With GGA-PBEsol, we obtain for thortveitite-type In2Si2O7 an average distance from In to its 6 nearest neighbors of 2.175 Å.